First-principles data

crystal, system, functional, remark, isotropic ⁹¹Zr hyperfine coupling a [MHz]
monoclinic ZrO₂, "Ti–F complex (Ti_Zr–Fᵢ), charge -2, spin 1/2, about C1 symmetry, nucleus: Zr with 7 O at 2.03 to 2.33 Å, 3.74 Å from the atom with the most spin", r2SCAN on HSE06 geometries, hardly checked against measurements for such a metal; the isotropic part is numerically unsure by about 3 MHz; the isotropic part lacks core polarization; in a test radical the isotropic part was over 25% off the all-electron value, -4.76